We ran PBEsol on trigonal ordered CdS0.5Se0.5 in P3m1, #156 (+2.25% biaxial strain in the (11-20) plane) and found that its lattice constant a is 4.251 Å, its cell length c is 28.07 Å, its ρ is 5.201 g/cm3, its average nearest-neighbour interatomic distance is 2.571 Å, its minimum distance from Cd to its nearest neighbors is 2.543 Å and its longest Cd bond length in the first coordination shell is 2.662 Å.